First-principles data

* gaseous In(dmae), name: (2-dimethylaminoethoxo)indium: binary-encounter-Bethe (BEB) theory on G0W0 levels//ωB97X-D3(BJ) (remark: not checked against measurements) total cross section for ionization by electron impact at 8 eV 0.0261 Å², total cross section for ionization by electron impact at 10 eV 0.691 Å², total cross section for ionization by electron impact at 12 eV 1.73 Å², total cross section for ionization by electron impact at 15 eV 3.63 Å², total cross section for ionization by electron impact at 20 eV 7.69 Å², total cross section for ionization by electron impact at 30 eV 13.8 Å²
* gaseous RhH(PF3), name: hydrido(trifluorophosphine)rhodium: binary-encounter-Bethe (BEB) theory on G0W0 levels//ωB97X-D3(BJ) (remark: not checked against measurements) total cross section for ionization by electron impact at 8 eV 0.00690 Å², total cross section for ionization by electron impact at 10 eV 0.506 Å², total cross section for ionization by electron impact at 12 eV 1.36 Å², total cross section for ionization by electron impact at 15 eV 2.74 Å², total cross section for ionization by electron impact at 20 eV 5.14 Å², total cross section for ionization by electron impact at 30 eV 8.97 Å²
* gaseous Sr(allyl)2, name: bis(allyl)strontium: binary-encounter-Bethe (BEB) theory on G0W0 levels//ωB97X-D3(BJ) (remark: not checked against measurements) total cross section for ionization by electron impact at 8 eV 0.440 Å², total cross section for ionization by electron impact at 10 eV 1.69 Å², total cross section for ionization by electron impact at 12 eV 3.01 Å², total cross section for ionization by electron impact at 15 eV 5.74 Å², total cross section for ionization by electron impact at 20 eV 10.4 Å², total cross section for ionization by electron impact at 30 eV 16.6 Å²
* gaseous Ir(EtCp)(CO), name: carbonyl(ethylcyclopentadienyl)iridium: binary-encounter-Bethe (BEB) theory on G0W0 levels//ωB97X-D3(BJ) (remark: not checked against measurements; a ground state's spin is unsure) total cross section for ionization by electron impact at 8 eV 0.238 Å², total cross section for ionization by electron impact at 10 eV 1.33 Å², total cross section for ionization by electron impact at 12 eV 2.96 Å², total cross section for ionization by electron impact at 15 eV 5.88 Å², total cross section for ionization by electron impact at 20 eV 11.8 Å², total cross section for ionization by electron impact at 30 eV 20.2 Å²
* gaseous SbS, name: antimony monosulfide: binary-encounter-Bethe (BEB) theory on G0W0 levels//ωB97X-D3(BJ) (remark: not checked against measurements) total cross section for ionization by electron impact at 8 eV 0.0756 Å², total cross section for ionization by electron impact at 10 eV 0.496 Å², total cross section for ionization by electron impact at 12 eV 1.62 Å², total cross section for ionization by electron impact at 15 eV 3.45 Å², total cross section for ionization by electron impact at 20 eV 5.79 Å², total cross section for ionization by electron impact at 30 eV 8.34 Å²
* gaseous Rh(Me-amd)(CO), name: carbonyl(N,N'-dimethylacetamidinato)rhodium: binary-encounter-Bethe (BEB) theory on G0W0 levels//ωB97X-D3(BJ) (remark: not checked against measurements) total cross section for ionization by electron impact at 8 eV 0.270 Å², total cross section for ionization by electron impact at 10 eV 1.47 Å², total cross section for ionization by electron impact at 12 eV 2.98 Å², total cross section for ionization by electron impact at 15 eV 5.55 Å², total cross section for ionization by electron impact at 20 eV 11.0 Å², total cross section for ionization by electron impact at 30 eV 18.8 Å²
* gaseous Hf(OtBu)3, name: tris(tert-butoxo)hafnium: binary-encounter-Bethe (BEB) theory on G0W0 levels//ωB97X-D3(BJ) (remark: not checked against measurements) total cross section for ionization by electron impact at 8 eV 0.586 Å², total cross section for ionization by electron impact at 10 eV 1.11 Å², total cross section for ionization by electron impact at 12 eV 2.50 Å², total cross section for ionization by electron impact at 15 eV 6.81 Å², total cross section for ionization by electron impact at 20 eV 17.0 Å², total cross section for ionization by electron impact at 30 eV 31.4 Å²
* gaseous Ru(Me-amd)2(CO), name: carbonylbis(N,N'-dimethylacetamidinato)ruthenium: binary-encounter-Bethe (BEB) theory on G0W0 levels//ωB97X-D3(BJ) (remark: not checked against measurements) total cross section for ionization by electron impact at 8 eV 0.482 Å², total cross section for ionization by electron impact at 10 eV 2.15 Å², total cross section for ionization by electron impact at 12 eV 4.34 Å², total cross section for ionization by electron impact at 15 eV 8.52 Å², total cross section for ionization by electron impact at 20 eV 17.7 Å², total cross section for ionization by electron impact at 30 eV 30.7 Å²
* gaseous Co(OH), name: hydroxocobalt: binary-encounter-Bethe (BEB) theory on G0W0 levels//ωB97X-D3(BJ) (remark: not checked against measurements; spin-contaminated) total cross section for ionization by electron impact at 8 eV 0.0296 Å², total cross section for ionization by electron impact at 10 eV 0.219 Å², total cross section for ionization by electron impact at 12 eV 0.639 Å², total cross section for ionization by electron impact at 15 eV 1.43 Å², total cross section for ionization by electron impact at 20 eV 2.67 Å², total cross section for ionization by electron impact at 30 eV 4.29 Å²
* gaseous AlCl(NMe3), name: chloro(trimethylamine)aluminium: binary-encounter-Bethe (BEB) theory on G0W0 levels//ωB97X-D3(BJ) (remark: not checked against measurements) total cross section for ionization by electron impact at 8 eV 0.233 Å², total cross section for ionization by electron impact at 10 eV 1.08 Å², total cross section for ionization by electron impact at 12 eV 2.17 Å², total cross section for ionization by electron impact at 15 eV 4.35 Å², total cross section for ionization by electron impact at 20 eV 8.51 Å², total cross section for ionization by electron impact at 30 eV 14.2 Å²
* gaseous Sn(dmae)2, name: bis(2-dimethylaminoethoxo)tin: binary-encounter-Bethe (BEB) theory on Hartree-Fock orbitals with an ωB97M-V threshold (remark: not checked against measurements) total cross section for ionization by electron impact at 8 eV 0.224 Å², total cross section for ionization by electron impact at 10 eV 0.874 Å², total cross section for ionization by electron impact at 12 eV 1.92 Å², total cross section for ionization by electron impact at 15 eV 4.41 Å², total cross section for ionization by electron impact at 20 eV 10.7 Å², total cross section for ionization by electron impact at 30 eV 20.8 Å²
* gaseous ScCp2(SiH3), name: bis(cyclopentadienyl)(silyl)scandium: binary-encounter-Bethe (BEB) theory on Hartree-Fock orbitals with an ωB97M-V threshold (remark: not checked against measurements) total cross section for ionization by electron impact at 8 eV 0.0921 Å², total cross section for ionization by electron impact at 10 eV 1.10 Å², total cross section for ionization by electron impact at 12 eV 3.07 Å², total cross section for ionization by electron impact at 15 eV 6.33 Å², total cross section for ionization by electron impact at 20 eV 12.5 Å², total cross section for ionization by electron impact at 30 eV 21.4 Å²
* gaseous Ge(Me-amd)2, name: bis(N,N'-dimethylacetamidinato)germanium: binary-encounter-Bethe (BEB) theory on Hartree-Fock orbitals with an ωB97M-V threshold (remark: not checked against measurements) total cross section for ionization by electron impact at 8 eV 0.273 Å², total cross section for ionization by electron impact at 10 eV 1.43 Å², total cross section for ionization by electron impact at 12 eV 2.79 Å², total cross section for ionization by electron impact at 15 eV 5.42 Å², total cross section for ionization by electron impact at 20 eV 11.9 Å², total cross section for ionization by electron impact at 30 eV 21.9 Å²
* gaseous CoCp(CO)(NH3), name: ammine(carbonyl)(cyclopentadienyl)cobalt: binary-encounter-Bethe (BEB) theory on G0W0 levels//ωB97X-D3(BJ) (remark: not checked against measurements; a ground state's spin is unsure) total cross section for ionization by electron impact at 8 eV 0.345 Å², total cross section for ionization by electron impact at 10 eV 1.29 Å², total cross section for ionization by electron impact at 12 eV 2.29 Å², total cross section for ionization by electron impact at 15 eV 4.45 Å², total cross section for ionization by electron impact at 20 eV 8.81 Å², total cross section for ionization by electron impact at 30 eV 15.6 Å²
* gaseous Ni(NMe2)2, name: bis(dimethylamido)nickel: binary-encounter-Bethe (BEB) theory on G0W0 levels//ωB97X-D3(BJ) (remark: not checked against measurements; a ground state's spin is unsure) total cross section for ionization by electron impact at 8 eV 0.122 Å², total cross section for ionization by electron impact at 10 eV 0.751 Å², total cross section for ionization by electron impact at 12 eV 1.67 Å², total cross section for ionization by electron impact at 15 eV 3.60 Å², total cross section for ionization by electron impact at 20 eV 8.01 Å², total cross section for ionization by electron impact at 30 eV 14.4 Å²
* gaseous Mo(CO)4(PMe3), name: tetracarbonyl(trimethylphosphine)molybdenum: binary-encounter-Bethe (BEB) theory on G0W0 levels//ωB97X-D3(BJ) (remark: not checked against measurements) total cross section for ionization by electron impact at 8 eV 0.330 Å², total cross section for ionization by electron impact at 10 eV 1.59 Å², total cross section for ionization by electron impact at 12 eV 2.99 Å², total cross section for ionization by electron impact at 15 eV 5.50 Å², total cross section for ionization by electron impact at 20 eV 12.3 Å², total cross section for ionization by electron impact at 30 eV 22.1 Å²
* gaseous Co(CO)(NO)(N2), name: carbonyl(dinitrogen)(nitrosyl)cobalt: binary-encounter-Bethe (BEB) theory on G0W0 levels//ωB97X-D3(BJ) (remark: not checked against measurements; spin-contaminated) total cross section for ionization by electron impact at 8 eV 0.00830 Å², total cross section for ionization by electron impact at 10 eV 0.433 Å², total cross section for ionization by electron impact at 12 eV 1.02 Å², total cross section for ionization by electron impact at 15 eV 1.83 Å², total cross section for ionization by electron impact at 20 eV 3.85 Å², total cross section for ionization by electron impact at 30 eV 7.71 Å²
* gaseous La(NMe2)3, name: tris(dimethylamido)lanthanum: binary-encounter-Bethe (BEB) theory on Hartree-Fock orbitals with an ωB97M-V threshold (remark: not checked against measurements) total cross section for ionization by electron impact at 8 eV 0.196 Å², total cross section for ionization by electron impact at 10 eV 1.16 Å², total cross section for ionization by electron impact at 12 eV 2.54 Å², total cross section for ionization by electron impact at 15 eV 5.18 Å², total cross section for ionization by electron impact at 20 eV 11.2 Å², total cross section for ionization by electron impact at 30 eV 20.0 Å²
* gaseous IrCp(C2Me2), name: (2-butyne)(cyclopentadienyl)iridium: binary-encounter-Bethe (BEB) theory on G0W0 levels//ωB97X-D3(BJ) (remark: not checked against measurements) total cross section for ionization by electron impact at 8 eV 0.0753 Å², total cross section for ionization by electron impact at 10 eV 1.73 Å², total cross section for ionization by electron impact at 12 eV 3.88 Å², total cross section for ionization by electron impact at 15 eV 7.47 Å², total cross section for ionization by electron impact at 20 eV 14.3 Å², total cross section for ionization by electron impact at 30 eV 23.4 Å²
* gaseous CuCp(NH3), name: ammine(cyclopentadienyl)copper: binary-encounter-Bethe (BEB) theory on G0W0 levels//ωB97X-D3(BJ) (remark: not checked against measurements) total cross section for ionization by electron impact at 8 eV 0.376 Å², total cross section for ionization by electron impact at 10 eV 1.22 Å², total cross section for ionization by electron impact at 12 eV 2.16 Å², total cross section for ionization by electron impact at 15 eV 4.38 Å², total cross section for ionization by electron impact at 20 eV 8.14 Å², total cross section for ionization by electron impact at 30 eV 13.9 Å²
* gaseous PdMe, name: methylpalladium: binary-encounter-Bethe (BEB) theory on G0W0 levels//ωB97X-D3(BJ) (remark: not checked against measurements) total cross section for ionization by electron impact at 8 eV 0.0212 Å², total cross section for ionization by electron impact at 10 eV 0.505 Å², total cross section for ionization by electron impact at 12 eV 1.50 Å², total cross section for ionization by electron impact at 15 eV 3.11 Å², total cross section for ionization by electron impact at 20 eV 5.52 Å², total cross section for ionization by electron impact at 30 eV 8.52 Å²
* gaseous Mo(C4H6)(CO), name: (butadiene)(carbonyl)molybdenum: binary-encounter-Bethe (BEB) theory on G0W0 levels//ωB97X-D3(BJ) (remark: not checked against measurements) total cross section for ionization by electron impact at 8 eV 0.486 Å², total cross section for ionization by electron impact at 10 eV 1.74 Å², total cross section for ionization by electron impact at 12 eV 3.22 Å², total cross section for ionization by electron impact at 15 eV 5.75 Å², total cross section for ionization by electron impact at 20 eV 10.3 Å², total cross section for ionization by electron impact at 30 eV 16.3 Å²
* gaseous Co(tBu-dad), name: (1,4-di-tert-butyl-1,4-diazabutadiene)cobalt: binary-encounter-Bethe (BEB) theory on Hartree-Fock orbitals with an ωB97M-V threshold (remark: not checked against measurements; its ionization threshold is unsure; Hartree-Fock's electronic state differs from DFT's, so it's rougher; a ground state's spin is unsure) total cross section for ionization by electron impact at 8 eV 1.58 Å², total cross section for ionization by electron impact at 10 eV 2.65 Å², total cross section for ionization by electron impact at 12 eV 3.62 Å², total cross section for ionization by electron impact at 15 eV 5.97 Å²
* gaseous Mo(CO)(NH3), name: ammine(carbonyl)molybdenum: binary-encounter-Bethe (BEB) theory on G0W0 levels//ωB97X-D3(BJ) (remark: not checked against measurements) total cross section for ionization by electron impact at 8 eV 1.31 Å², total cross section for ionization by electron impact at 10 eV 2.97 Å², total cross section for ionization by electron impact at 12 eV 4.34 Å², total cross section for ionization by electron impact at 15 eV 6.24 Å², total cross section for ionization by electron impact at 20 eV 9.06 Å², total cross section for ionization by electron impact at 30 eV 12.6 Å²